First-principles data

DFT (r2SCAN) predicts that monoclinic Sr5Ag2 (C2/c) has a main component V_zz of the EFG tensor at Ag of 3.20 ×10²¹ V/m² and an EFG asymmetry parameter η at the Ag site of 0.92.
DFT (r2SCAN) predicts that hexagonal Zr4InC3 (P63/mmc) has an imaginary part of the interband dielectric function at 0.5 eV of 36, an imaginary part of the interband dielectric function at 0.75 eV of 28, an imaginary part of the interband dielectric function at 1 eV of 20, an imaginary part of the interband dielectric function at 1.25 eV of 21, an imaginary part of the interband dielectric function at 1.5 eV of 21 and an imaginary part of the interband dielectric function at 2 eV of 19.
r²SCAN+rVV10 predicts that tetragonal La3IrS2 (I4/mmm) has a formation energy of -1.86 eV/atom.
DFT (r2SCAN) gives hexagonal Sr2CaSi6 (P6/mmm) a reflectance trough wavelength of 480 nm and a reflectivity at the dip wavelength of 20 %.
r²SCAN+rVV10 shifted to the HSE06 gap gives orthorhombic InGaSe3 (Cmc21) an index of refraction for a-polarized light (589 nm) of 3.18, a real part of the refractive index for E ∥ b at 589 nm of 3.10 and a refractive index at 589 nm for light polarized along c of 3.18.
r²SCAN+U gives triclinic Mn2GaCrO6 (P1) a C45 of 0.2 GPa, a C46 of 4.6 GPa and a C56 of 5.5 GPa.
DFT (r2SCAN) gives monoclinic Ag3NbO4 (C2/c) a r²SCAN bandgap excluding SOC of 1.25 eV.
r²SCAN+rVV10 gives LaYTeSe (R3m) a formation energy of -1.91 eV/atom.
DFT (r2SCAN) predicts that CaCrAs2 (R-3m) has an imaginary part of the interband dielectric function at 0.5 eV of 27, an imaginary part of the interband dielectric function at 0.75 eV of 30, an imaginary part of the interband dielectric function at 1 eV of 13, an imaginary part of the interband dielectric function at 1.25 eV of 8.5, an imaginary part of the interband dielectric function at 1.5 eV of 7.5 and an imaginary part of the interband dielectric function at 2 eV of 10.
DFT (r2SCAN) predicts that Na3Ca2NbO6 (Fddd) has a conduction-band density-of-states effective mass of 1.8 m₀, a 300 K effective density of conduction-band states N_C of 6.1e+19 per cm³, an energy separation to the next conduction band of 0.13 eV, a m_h* of 4.3 m₀, a valence band DOS mass of 7.6 m₀ and a N_V (300 K) of 5.2e+20 per cm³.
r²SCAN+rVV10 gives monoclinic C13H8Br3CuN2O (Pc) a C44 of 7.8 GPa, a C55 of 5.5 GPa, a C66 of 9.9 GPa, a C15 of -0.5 GPa, a C25 of 1.5 GPa and a C35 of 6.0 GPa.
r²SCAN+rVV10 predicts that monoclinic K2PuCl4F2 (C2/m) has a formation energy of -2.70 eV/atom.
DFT (r2SCAN) predicts that Y3CuAu2 (P-3m1) has a density of states at the Fermi level with spin-orbit coupling of 0.47 per eV per atom.
r²SCAN+rVV10 gives RbNa2TaSe4 (I-42m) an E(VB) − E(VB−1) of 0.00 eV.
r²SCAN+rVV10 predicts that monoclinic Na3YPu2Te6 (C2/m) has a magnitude of the Pu spin magnetic moment with spin-orbit coupling of 4.79 Bohr magnetons.
DFT (r2SCAN) predicts that K3TlAc2O6 (C2/m) has a 3p-projected electron count per K site in the occupied bands of 5.9, a normalized first moment of the occupied K 3p projected density of states about the VBM of -12.46 eV, a 6s-projected electron count per Tl site in the occupied bands of 0.8, a normalized first moment of the occupied Tl 6s projected density of states about the VBM of -4.83 eV, a 6p-projected electron count per Tl site in the occupied bands of 0.7 and a normalized first moment of the occupied Tl 6p projected density of states about the VBM of -2.04 eV.
DFT (r2SCAN) gives the 99Ru Mössbauer spectrum of Nb12RuIn3 (Pmmm) a δ(Ru) relative to metallic Ru of 0.14 mm/s, an electric quadrupole interaction parameter eQV_zz for ruthenium of -0.09 mm/s, a main component V_zz of the EFG tensor at Ru of -1.13 ×10²¹ V/m² and an EFG asymmetry parameter η at the Ru site of 0.76.
r²SCAN shifted to the HSE06 gap predicts that orthorhombic NaCaTaO4 (Cmcm) has a lowest photon energy with direct absorption coefficient α_dir ≥ 1 μm⁻¹ of 6.18 eV, a computed optical absorption onset relative to E_g of 0.58 eV, a lowest photon energy with direct absorption coefficient α_dir ≥ 10 μm⁻¹ of 7.20 eV, a direct optical absorption coefficient α at λ = 589 nm of 0.00 per μm and an ideal PCE at 0.5 μm absorber thickness (direct transitions only) of 0.0 %.
DFT (r2SCAN) gives rhombohedral RbInO2 (R-3m) a conduction-band density-of-states effective mass of 0.31 m₀, a 300 K effective density of conduction-band states N_C of 4.3e+18 per cm³, an energy separation to the next conduction band of 2.88 eV, a m_h* of 2.5 m₀, a valence band DOS mass of 12 m₀ and a N_V (300 K) of 1e+21 per cm³.
DFT (r2SCAN) gives orthorhombic Pd3ScO6 (Cmmm) a real part ε_1 of the complex permittivity for 633 nm light of 12 and an imaginary part of the dielectric constant at a wavelength of 633 nm of 11.
r²SCAN+rVV10 gives MoSb (P4/nmm) an average interband dielectric loss factor ε″ over the 800–2500 nm band of 14.
DFT (r2SCAN) gives monoclinic Ca2SnIrO6 (P21/c) a mean Ir spin magnetic moment including the spin polarization it induces of 1 Bohr magnetons.
DFT (r2SCAN) gives monoclinic Li5NbO5 (C2/m) a formation energy of -2.45 eV/atom.
DFT (r2SCAN) predicts that orthorhombic VNiRuPt (Pmmm) has a computed bandgap of 0.00 eV.